| compound | space group | case | functional | remark | surface energy per unit area [J/m2] |
|---|---|---|---|---|---|
| Ca₂NiCuSn₄ | No. 38 | (010) facet, d_slab = 8.7 Å | DFT (PBEsol) | - | 0.78 |
| TiZn₃ | No. 194 | (0001) facet, d_slab = 8.5 Å | DFT (PBEsol) | - | 1.63 |
| YAP (yttrium monoaluminate) | - | (001) facet, d_slab = 7.7 Å | hybrid DFT (HSE06) | - | 1.56 |
| CaAl₂O₄ (calcium monoaluminate) | No. 11 | (010) facet, d_slab = 7.5 Å | DFT (PBEsol) | - | 1.03 |
| CsAcTe₂ | No. 166 | (11-20) facet, d_slab = 7.2 Å | hybrid DFT (HSE06) | - | 0.47 |
| Pd₃Au₂In₂Sn | No. 160 | (11-20) facet, d_slab = 8.8 Å | GAM | doubtful: it includes the strain energy of another functional's geometry | 0.63 |
| hexagonal triberyllium dinitride | - | (10-10) facet, d_slab = 4.9 Å | DFT (LDA) | doubtful: it includes the strain energy of another functional's geometry | 2.28 |
| ScPd₄Au₃ | No. 139 | (100) facet, d_slab = 10.2 Å | DFT (PBEsol) | - | 1.61 |
| SrTeO4 | Pbcn | (001) surface, 7.6 Å film | MACE-MPA-0 (machine-learned potential) | - | 0.86 |
| ordered Hf₀.₂Zr₀.₈C | No. 139 | (110) facet, d_slab = 7.0 Å | SG4 | doubtful: it includes the strain energy of another functional's geometry | 1.92 |
| TaMoO₄ | No. 109 | (110) facet, d_slab = 4.9 Å | DFT (PBEsol) | - | 1.50 |
| RbMgIrCl6 | P312 | (11-20) surface, 12.5 Å film | r2SCAN+SOC | doubtful: it includes the strain energy of another functional's geometry | 0.40 |